Calculated properties

With r²SCAN+rVV10, we obtain for ordered Hg$_{0.25}$Zn$_{0.75}$Se (space group #31) a field gradient Vzz (Hg) of -2.43 ×10²¹ V/m², a field gradient's asymmetry (Hg) of 0.12, a quadrupole coupling size (Hg) of 22.7 MHz and a highest NQR line (Hg) of 11.4 MHz.

With r2SCAN, we obtain for K$_{2}$Pd(SO$_{4}$)$_{2}$ (space group #2) (at a temperature of 300 K) a median free path (heat carriers) of 8.6 nm and a median lifetime (heat carriers) of 3.7 ps.

With r2SCAN, we obtain for Tl$_{2}$B$_{12}$H$_{12}$ (space group #202) (at a temperature of 300 K) a lattice thermal conductivity of 0.50 W/(m K), an isotopically pure lattice thermal conductivity of 0.51 W/(m K), a lattice thermal conductivity in 100 nm grains of 0.44 W/(m K) and a lattice thermal diffusivity of 0.37 mm²/s.

With r²SCAN+rVV10, we obtain for monolayer Sb2Te3 on Tl(0001) a change of vacuum level on adding the sheet of 0.597 eV.

With r2SCAN, we obtain for a neutral Si vacancy in CrCoSi (space group Pnma) (Si-rich) a defect formation energy of 4.03 eV.

With r²SCAN+rVV10 shifted to the HSE06 gap, we obtain for C$_{5}$H$_{9}$N$_{2}$NaO$_{6}$ (space group #2) a Abbe number of 7.2.

Calculations on ZrIrIn$_{2}$ (space group #63) with r2SCAN yield a field gradient Vzz (Ir) of 18.4 ×10²¹ V/m² and a field gradient's asymmetry (Ir) of 0.15.

With r²SCAN+U, we obtain for ordered EuI$_{0.5}$Br$_{1.5}$ (space group #186) a Curie Weiss temperature of 3.9 K.

Calculations on Au-197 Moessbauer spectrometry of La$_{3}$Rh$_{2}$Au$_{2}$Ge$_{4}$ (space group #71) with r2SCAN yield a quadrupole splitting (Au) of 3.84 mm/s, a field gradient Vzz (Au) of 36.1 ×10²¹ V/m² and a field gradient's asymmetry (Au) of 0.15.

Calculations on tetragonal NbP (001) with a tetragonal Hf$_{5}$Te$_{4}$ (110) overlayer with r²SCAN+rVV10 (remark: the work of separation and contact potential missed their lab checks) yield a work of separation of 1.19 J/m² and a contact potential of -1.13 eV.

Calculations on Os-189 Moessbauer spectrometry of Ca$_{3}$OsN$_{3}$ (space group #176) with r2SCAN yield a quadrupole coupling (Os) of 23.99 mm/s, a field gradient Vzz (Os) of 33.7 ×10²¹ V/m² and a field gradient's asymmetry (Os) of 0.00.

Calculations on KCe$_{2}$InBr$_{8}$ (space group #10) with r²SCAN+U shifted to the HSE06 gap yield a refractive index at long wavelengths of 1.78, an electronic permittivity of 3.15, a refractive index at 589 nm of 1.82, a birefringence at long wavelengths of 0.099, a birefringence at 589 nm of 0.114 and a Abbe number of 24.

With r2SCAN, we obtain for Zn$_{4}$B$_{6}$O$_{12}$S (space group #217) (at a temperature of 300 K) a median speed (heat carriers) of 4.2 km/s.

With r²SCAN + spin-orbit coupling, we obtain for negative charge carriers (e⁻) in ordered W$_{0.5}$Mo$_{0.5}$Se$_{1.5}$S$_{0.5}$ (space group #187) (remark: The undoped crystal's own electrons and holes change the coefficient by 10 μV/K or more up to 10¹⁸ per cm³ at 600 K and up to 10¹⁹ at 900 K, and the second set's often at heavier doping and lower temperature too. Those values hang on the gap, and on giving electrons and holes the same relaxation time. r2SCAN usually makes a gap too narrow. HSE06 gives these bands a gap of 0.79 eV) a highest power factor over relaxation time (300 K) of 4.8 ×10¹⁰ W/(m K² s), a highest power factor over relaxation time (600 K) of 16 ×10¹⁰ W/(m K² s) and a highest power factor over relaxation time (900 K) of 27 ×10¹⁰ W/(m K² s).

With r2SCAN, we obtain for the 193Ir Mössbauer spectrum of IrSbAs (space group P21/c) a quadrupole splitting (Ir) of 2.33 mm/s, a field gradient Vzz (Ir) of 13.7 ×10²¹ V/m² and a field gradient's asymmetry (Ir) of 0.79.

Calculations on the Cr$_\text{Cu}$ defect in Cu$_{3}$PSe$_{4}$ (space group #121) (crystallographic site 4d, (x, y, z) = (0, 0.5, 0.25)) with HSE06 yield a transition level above valence band (+1/0) of 0.49 eV and a transition level below conduction band (+1/0) of 0.46 eV.

Calculations on the V$_\text{Y}$ defect in YPtSb (space group #216) with HSE06 yield a transition level above valence band (0/-1) of 0.01 eV, a transition level below conduction band (0/-1) of 0.78 eV, a transition level above valence band (-1/-2) of 0.05 eV, a transition level below conduction band (-1/-2) of 0.74 eV, a transition level above valence band (-2/-3) of 0.11 eV and a transition level below conduction band (-2/-3) of 0.68 eV.

With r²SCAN+rVV10 with HSE06 band edges, we obtain for the Te$_\text{i}$ defect in Sr$_{3}$TeS$_{2}$ (space group #71) a transition level above valence band (+1/0) of 0.36 eV, a transition level below conduction band (+1/0) of 2.28 eV, a transition level above valence band (0/-2) of 2.14 eV and a transition level below conduction band (0/-2) of 0.51 eV.

Calculations on BaPdAsO$_{6}$ (space group #149) with HSE06 yield a sizes of the largest moments within atomic spheres (Pd) of 0.26 μB and a sizes of the largest moments within atomic spheres (O) of 0.22 μB.

Calculations on Nb on Li's site in Li3NbO4 (space group P2/c) (site 2e at 0 0.09 0.25, in the growth that favours it most) with r²SCAN with HSE06 band edges (remark: further charges may be stable) yield a formation energy with Fermi level at valence band top (charge +4) of -13.09 eV, a formation energy with Fermi level at valence band top (charge +3) of -9.57 eV, a formation energy with Fermi level at valence band top (charge +2) of -6.08 eV, a formation energy with Fermi level at valence band top (charge +1) of -2.15 eV, a formation energy with Fermi level at valence band top (charge 0) of 2.01 eV and a formation energy with Fermi level at valence band top (charge -1) of 6.49 eV.

With r²SCAN+rVV10, we obtain for Pt(111) on BP(110) (zinc blende structure) (remark: this method failed its lab check) a contact angle of 36 degrees.

Calculations on MnFePd$_{4}$ (space group #65) with r²SCAN + spin-orbit coupling yield a magnetic anisotropy constant of 0.35 MJ/m³ and a magnetic anisotropy energy of 0.095 meV per magnetic atom.

Calculations on Li$_{2}$ZnNpF$_{8}$ (space group #65) with HSE06 yield a theoretical least direct gap of 4.12 eV.

With r²SCAN + spin-orbit coupling, we obtain for holes in Sb4O5Br2 (space group P21/c) a highest power factor over relaxation time (300 K) of 12 ×10¹⁰ W/(m K² s), a highest power factor over relaxation time (600 K) of 26 ×10¹⁰ W/(m K² s) and a highest power factor over relaxation time (900 K) of 36 ×10¹⁰ W/(m K² s).